Calculated properties

With HSE06-D3(BJ)//r2SCAN+rVV10, we obtain for the reaction AcOH* → AcOH at a full inhibitor layer of acetic acid (bound by AcOH + OH* → C2H3O2* + H2O; 3.9 per nm²) on a-Ta2O5 with a surface OH coverage of 4.7 per nm² (lateral cell area: 1.27 nm²) (remark: r2SCAN+rVV10 missed its lab check on layers' densities and losses; one patch of a glass that a learned potential made; the slab has a lower form) a reaction energy to the adsorbed products of 0.36 eV, a ΔE_rxn (separated products) of 0.89 eV and an energy required to desorb the gaseous product of 0.53 eV. Calculations on SiMe4 adsorbed on bare RuAl(110) (coverage 1.00 per nm², intact) with vdW-DF2 (remark: the same calculation in r2SCAN+rVV10 missed its lab check) yield a binding energy to the surface (negative if bound) of -0.44 eV. Calculations on interstitial hydrogen in amorphous indium gallium zinc oxide (In:Ga:Zn = 1:1:4) (site average, EF at the conduction-band edge, referenced to ½H2) with DFT (r2SCAN) (remark: a learned potential made the glass; not checked against measurements; some of its traps are shallow in r2SCAN, and may ionise in a larger cell) yield a defect formation energy, q = -1 of 0.79 eV. Calculations on tetrakis(tert-butoxo)hafnium adsorbed on a full inhibitor layer of butanethiol (bound by BuSH + OH* → C4H9S* + H2O; 3.3 per nm²), less one molecule per cell, on a-HfO2 with a surface OH coverage of 6.7 per nm² (lateral cell area: 1.19 nm²) with rev-vdW-DF2//r2SCAN+rVV10 (remark: not checked against measurements; crowded by its periodic images; one patch of a glass that a learned potential made) yield an adsorption energy for molecular (undissociated) adsorption, negative if favourable of -0.85 eV. Calculations on Au on Ga's site in β-Ga2O3 (C2/m) (charge 0, on the Ga site with 6 O at 1.94 to 2.07 Å, atom: Au with 6 O at 2.00 to 2.49 Å, part of the defect) with r2SCAN ΔSCF (remark: such values missed their lab check, which had only other elements; the frozen core may make Au's shifts too large) yield an initial-state Au 4f binding-energy shift with respect to the Au_Ga defect with charge -2 of 3.22 eV. Calculations on the protolytic elimination of CH4 from AlH(CH3)2 + CH3OH to form AlH(CH3O)(CH3) in the gas phase with transition-state theory with Eckart tunneling on ωB97M-V//ωB97X-D3(BJ) (remark: this method missed its lab check on rates; overstated, as the saddle lies below the reactants) yield a common logarithm of the high-pressure limiting rate coefficient in cm³ molecule⁻¹ s⁻¹ at 100 °C of -12.1, a common logarithm of the high-pressure limiting rate coefficient in cm³ molecule⁻¹ s⁻¹ at 200 °C of -12.5, a common logarithm of the high-pressure limiting rate coefficient in cm³ molecule⁻¹ s⁻¹ at 300 °C of -12.8 and a common logarithm of the high-pressure limiting rate coefficient in cm³ molecule⁻¹ s⁻¹ at 400 °C of -12.9. Calculations on an O vacancy near the interface of SiO2 on 4H-SiC(11-20) (2.0 Å into the amorphous SiO2 from interface 1, at a site bonded to 2 Si) with hybrid DFT (HSE06) (remark: one site in one model; the carrier is trapped on other atoms nearby; this method missed its lab check) yield an effective U for charge state 0 of 3.36 eV. Calculations on the removal of one surface atom as MgBr2(g) on initially bare MgO(100), after adsorbing 11.4 HBr per nm² (1.41 nm² cell) with rev-vdW-DF2//r2SCAN+rVV10 (remark: not checked against measurements; a rebuilt layer, which a real surface needn't reach; an upper bound) yield an E_rem, lowest value among the sites found, any ligands sourced from the surface of 2.68 eV. With HISS, we obtain for interstitial H near the a-ZrO2/a-SiO2 interface (depth of 0.8 Å in amorphous SiO2 from interface 1, 1 O neighbor(s) in charge state +1, 1 Zr neighbor(s) in charge state -1, EF = E_VBM of a-ZrO2, referenced to molecular H2) (remark: one site in one model; its depth differs with its charge; not checked against measurements) a formation energy (q = +1) of -3.70 eV. Calculations on the reaction SiH(NMe2)3 → Si(NMe2)3* + H* (SiH(NMe2)3 = tris(dimethylamino)silane) on clean copper (111) surface (in-plane cell area 0.88 nm², pressure of the gas 10 Pa) with transition-state theory on rev-vdW-DF2//r2SCAN+rVV10 (remark: this method missed its lab check on sticking probabilities) yield an Arrhenius activation energy of the reaction from the adsorbed state at 250 °C of 0.15 eV, a log10[k(250 °C)/s⁻¹] for the adsorbed precursor state reacting of 11.3, a log10 of the reverse rate constant in s⁻¹ at 250 °C of 9.1 and a log10 of the reactive sticking probability at 250 °C of -1.2. With RPBE//rev-vdW-DF2, we obtain for the reaction Ti(Cp)* → Ti* + (Cp)* on Al-terminated Al3Ti(110) (remark: this method puts whole depositions too far uphill) a reaction energy E_rxn, non-interacting separate adsorbates of 2.13 eV. With r2SCAN-D4//ωB97X-D3(BJ), we obtain for the gas-phase ion-pair formation e⁻ + SnH(NH2)3 → SnH(NH2)2⁺ + NH2⁻ + e⁻ (remark: not checked against measurements) a thermodynamic energy threshold E_thr at 0 K of 9.09 eV. With r2SCAN + Landauer transport, we obtain for the W (bcc)–ZrSi2 (C49) heterojunction with (110)/(001) interface planes (bottom layer named first, 12:3 surface-cell coincidence, residual strain ≤ 2.2%, close-packed rows at 17° to those of the preceding crystal) (remark: this method missed its lab check on sharp joins of pure metals; an idealized interface; may not be converged) an area-normalized resistance of 3.73 fΩ m², a mean electron reflection probability for incidence from the lower W of 78.4 %, a R̄ for electrons incident from the upper ZrSi2 of 53.8 % and an area-normalized Landauer conductance of 0.1772 ×10¹⁵ S/m². With ωB97M-V//r2SCAN+rVV10, we obtain for BCl3 on the (0001) face of low-quartz SiO2 bearing 9.7 geminal silanol groups per nm² (intact molecule, surface coverage 0.70 nm^-2) (remark: the same calculation in r2SCAN+rVV10 missed its lab check) a binding energy to the surface (negative if bound) of -0.74 eV. Calculations on the gas-phase reaction Nb((CH3)3CN)(N(CH3)2)3 → NbH((CH3)3CN)(N(CH3)2)2 + CH3NCH2 with RPBE//PBE0-D3(BJ) (remark: the same calculation in ωB97M-V missed its lab check on main-group barriers) yield an activation enthalpy of an individual reaction step at 298 K of 181.8 kJ mol⁻¹. With DFT (r2SCAN), we obtain for the CsCl-type RhAl(110) / 8 Cl atoms per nm² / CsCl-type RhAl(110) junction (listed from the bottom up, close-packed rows parallel) (remark: an idealized interface) a Bader charge transfer per unit area, Cl (positive when the Cl donates electrons) of -5.8 e/nm². Calculations on rutile TiO2 with 1 Mg for Ti and 1 O vacancy in 8 formula units (lowest arrangement found, (110) film clamped to the lattice of IrO2, space group Cm, the ideal rutile cell's axes a ≤ b, single domain at 0 K and fixed strain) with DFT (PBEsol) (remark: the same calculation in r2SCAN+rVV10 missed its lab check; functionals disagree on whether it's polar; for one orientation of the dopants; the cell is polar, so this may be a frozen ferroelectric's response; its symmetry isn't settled; undoped rutile TiO2 comes out much too soft) yield a lower bound on the mean static permittivity of 68, a total (electronic + ionic) out-of-plane dielectric constant of 73.8, a lower bound on the static permittivity along a of 77, a lower bound on the static permittivity along b of 77 and an εc(0) of 49.5. Calculations on an In atom (with a share of the trapped electrons; neighbours O at 2.13, 2.14, 2.34 and 2.39 Å; nearest metal Ga at 2.68 Å; 1.66 Å from the defect) at an O vacancy (charge 0; the missing O was bonded to 1 In and 2 Ga; nearest metals Ga at 1.6 Å, In at 1.7 Å, Ga at 2.4 Å, Zn at 2.6 Å and In at 3.4 Å) in amorphous indium gallium zinc oxide with an atomic ratio of In:Ga:Zn = 3:1:1 with DFT (r2SCAN) (remark: not checked against measurements; a learned potential made the glass; with the core hole its sign may differ) yield an initial-state indium 1s core-electron binding energy minus its mean value in the film without defects of 0.26 eV and an initial-state ΔBE(In 1s) vs. the same atom without the defect of 0.36 eV. With harmonic transition-state theory on optB88-vdW//rev-vdW-DF2, we obtain for the reaction Al(CH3)2Cl* → Al(CH3)Cl* + CH3* on Ni(111) (remark: the same calculation in rev-vdW-DF2 missed its lab check on barriers; a bond is so stretched that an adsorbate may be little more than its pieces; a pose with a barely broken bond is lower; it probably has a faster way to split) a log10 k_fwd (s⁻¹) at 200 °C of 12.3, a log10 k_fwd (s⁻¹) at 300 °C of 12.2 and a log10 k_fwd (s⁻¹) at 400 °C of 12.2. With ωB97M-V//ωB97X-D3(BJ), we obtain for the gas-phase dissociative electron attachment e⁻ + AgCl(PMe3) → Ag(PMe3)⁻ (as loosely held pieces) + Cl (remark: not checked against measurements) a thermodynamic energy threshold E_thr at 0 K of 3.75 eV. Calculations on WO2Cl* → WO2* + Cl* on W(110) with harmonic transition-state theory on RPBE//rev-vdW-DF2 yield a log10 k_fwd (s⁻¹) at 200 °C of 5.3, a log10 k_fwd (s⁻¹) at 300 °C of 6.5, a log10 k_fwd (s⁻¹) at 400 °C of 7.4 and a common logarithm of the rate constant of the back reaction in s⁻¹ per site, at 300 °C and unit coverages of 3.4. With DFT (PBEsol), we obtain for perovskite (CaTiO3)_8 containing 1 Ca-site La and 1 Ti-site Al (single SQS cell clamped at its stress-free shape and volume, P1 space group, pseudocubic setting with a ≤ b ≤ c, one domain, T = 0 K) (remark: the same calculation in r2SCAN+rVV10 missed its lab check; a very soft mode makes the permittivity uncertain along one axis; functionals disagree over twofold along one direction; the cell is polar, so this may be a frozen ferroelectric's response; r2SCAN+rVV10 overestimates undoped CaTiO3's permittivity) a mean static relative permittivity of 277, a static relative permittivity along the a axis of 220, an εb(0) of 464 and an εc(0) of 147. With DFT (r2SCAN), we obtain for a Zn atom (bonded to 4 O; 3.75 Å from the defect) at an O vacancy (charge +2; the missing O was bonded to 2 Ga and 1 Zn; nearest metals Zn at 2.1 Å, Ga at 2.3 Å, Ga at 2.8 Å, Zn at 3.1 Å and In at 3.1 Å) in amorphous indium gallium zinc oxide with an atomic ratio of In:Ga:Zn = 2:1:2 (remark: such values missed their lab check; a learned potential made the glass) a C_Q (e²qQ/h) of ⁶⁷Zn of -20.6 MHz and a quadrupole asymmetry parameter η of 0.78. Calculations on layered hexagonal phase of GaN with an erbium cation fraction of 41.7%, constrained to stay flat (fully relaxed, single Ga28Er20N48 SQS) with r2SCAN+rVV10 (remark: not checked against measurements) yield a unit-cell edge length a of 3.601 Å and a c-axis lattice constant of 4.752 Å. Calculations on C on Zn's site in wurtzite ZnO (P63mc) with DD-RSH-CAM yield a minimum C–O interatomic distance in charge state +2 of 1.28 Å and a carbon displacement from the lattice site in the +2 charge state of 0.64 Å. With r2SCAN+rVV10, we obtain for the reaction Si-C + H2S → Si-SH + H-C of one molecule with one Si-C bond in amorphous SiCN:H with a hydrogen content of 39 at.% (simulation cell Si36N22C28H54) (at a single typical bond 1.85 Å long, where the attacked Si has 1 Si–H, 1 Si–N and 2 Si–C bonds and the leaving C has 1 C–H and 3 C–Si bonds, the reacting one at 106°, 110° and 116° to the others) (remark: not checked against measurements; the glass is a bond-switching model) an energy of the molecular precursor state relative to the gas-phase molecule plus the empty glass of -0.22 eV. Calculations on gaseous SO2(OH) (name: hydroxodioxosulfur) with r2SCAN-D4//ωB97X-D3(BJ) (remark: not checked against measurements) yield an IP_vert of 10.80 eV, an adiabatic ionization potential of 9.62 eV, a VEA of 2.03 eV, an adiabatic EA of 2.97 eV and a vertical detachment energy (VDE) of the anion of 3.54 eV. With DFT (r2SCAN), we obtain for interstitial hydrogen in amorphous indium gallium zinc oxide (In:Ga:Zn = 1:1:2) (charge +1, hydroxyl O bonded to Ga at 1.94 Å and Zn at 2.05 and 2.21 Å, next O at 1.76 Å from H) (remark: a learned potential made the glass; this method's wavenumbers just missed their lab check) an O-H stretching mode frequency (harmonic) of 3084 1/cm, a d(O–H) of 0.998 Å and a Bader charge on H of 0.62 e. Calculations on BH2Cl* → BH2* + Cl* on Rh(211) with r2SCAN+rVV10//rev-vdW-DF2 (remark: not checked against measurements; the slab's lower magnetic state isn't used) yield a reaction energy E_rxn, non-interacting separate adsorbates of -0.77 eV. With PBE0-D3(BJ)/SMD//B3LYP-D4, we obtain for Ga-As bond oxidation in an aqueous medium with HO2⁻ as the oxidant (GaAs represented by a Ga(OH)2(H2O)-AsH2 cluster) (extra explicit H2O: 3, etchant: 1 mol/L, reaction type: multistep oxidation) (remark: this method missed its lab check; includes the metal's uptake of water; the metal may hold too few waters) a relative Gibbs energy of the pre-reactive complex (25 °C, separated reactants as zero) of -44.0 kJ mol⁻¹, a Gibbs energy of the first transition state relative to the separated reactants (As-O forms, O-O breaks and 2 H transfers, 25 °C) of 36.5 kJ/mol, a Gibbs energy of the first intermediate relative to the separated reactants (with the bond whole and no new group other than water on the metal after the oxidant has split, 25 °C) of -294.3 kJ/mol, a ΔG_TS2 relative to the free reactants (Ga-O bond forming, T = 25 °C) of -261.4 kJ mol⁻¹, a Gibbs energy of the second intermediate relative to the separated reactants (with the bond whole and a new group other than water on the metal after the oxidant has split, 25 °C) of -266.6 kJ/mol and a G(TS3) − G(separated reactants) at 25 °C for Ga–As bond breaking with 2 H transfers of -253.6 kJ mol⁻¹. Calculations on perovskite (SrTiO3)_4 containing 1 substitutional Zr at Ti positions (coherent epitaxial (001) film on SrMoO3, P1 symmetry, pseudocubic a ≤ b, single-domain state at 0 K and constant strain) with r2SCAN+rVV10 with PBEsol's Born charges and ε∞ (remark: this method missed its lab check; for one orientation of the dopants; the cell is polar, so this may be a frozen ferroelectric's response; omits the quantum motion that keeps real SrTiO3 non-polar) yield a lowest eigenvalue of ε(0) of 49.1, a second-largest eigenvalue of the total (electronic + ionic) dielectric tensor of 71.6 and a largest principal static dielectric constant of 92.5. With B2GP-PLYP-D3(BJ)//ωB97X-D3(BJ), we obtain for the EI fragmentation pathway LuBr + e⁻ → Lu⁺ + Br + 2e⁻ (gas phase) (remark: not checked against measurements; includes a large, rough spin-orbit shift) a thermodynamic energy threshold E_thr at 0 K of 10.21 eV.